pre-reaction complex of the gas-phase ligand exchange TiH2F2 + BH3 → TiH3F + BH2F, singlet state by ωB97X-D3(BJ) => distance between the Ti and F atoms whose bond is broken in the reaction 1.75 Å, MBO(Ti–F) for the bond broken during the reaction 0.99, distance between the B and H atoms whose bond is broken in the reaction 1.25 Å, MBO(B–H) for the bond broken during the reaction 0.73, Ti-H internuclear distance for the bond formed in going from reactants to products 1.99 Å, Mayer bond order for the titanium–hydrogen bond established in the course of the reaction 0.24